r2SCAN+U+rVV10 predicts that VRbI3 (P6_3cm, #185) has an electric field gradient V_zz at Rb of 1.49 ×10²¹ V/m², a Rb quadrupolar asymmetry parameter η_Q of 0.37, an abs(C_Q) for Rb of 4.82 MHz and a highest ν_NQR(Rb) of 2.46 MHz. r²SCAN gives Ta3O7F (Cmmm) an electric field gradient V_zz at F of 14.1 ×10²¹ V/m² and a F quadrupolar asymmetry parameter η_Q of 0.08.